Sr3InAs3 (Cmce) / r2SCAN / total magnetic moment per atom: 0.0 μ_B/atom
TmOCl (R-3m) / vdW-DF3-opt2 (remark: 4f moments left out) / total magnetic moment per atom: 0.0 μ_B/atom
brookite TiO2 (Pbca) / r2SCANh / total magnetic moment per atom: 0.0 μ_B/atom
Ca2GeO4 (Fd-3m) / HSE06 / total magnetic moment per atom: 0.0 μ_B/atom
ZrSb (Cmcm) / r2SCAN (remark: the magnetic order is undecided) / total magnetic moment per atom: 0.1 μ_B/atom
Mg16Cr7AsN24 (Pm) / r2SCAN (remark: the magnetic order is undecided) / total magnetic moment per atom: 0.1 μ_B/atom
Zn3TeO6 (R-3) / HSE06 / total magnetic moment per atom: 0.0 μ_B/atom
V5C2 (C2/m) / r2SCAN / total magnetic moment per atom: 0.0 μ_B/atom